Computed values

Task: estimate the r2SCAN on r2SCAN+rVV10 geometries result for the reaction Al-O + H2 → Al-H + H-O of one molecule with one Al-O bond in amorphous phase of Zr2Al2O7 (lowest value found among bonds of this type) (remark: the same calculation in r2SCAN+rVV10 missed its lab check on reaction energies; a learned potential made the glass; the search is unsure in glasses with a metal).
Answer: ΔEr with respect to the isolated gas molecule and the empty glass host (exothermic if < 0) 0.89 eV

Q: What does r2SCAN+rVV10//rev-vdW-DF2 give for the reaction Ir(EtCp)(cod)* + O* → Ir(cyclo[CCH2CH2CHCHCH2CH2CH])(EtCp)* + OH* on Ir(100) (cod: 1,5-cyclooctadiene) (remark: this method puts whole depositions too far uphill; an adsorbate's ring lies on the surface, and has nearly left its metal)?
A: The reaction energy for separately adsorbed reactants and products is -4.01 eV.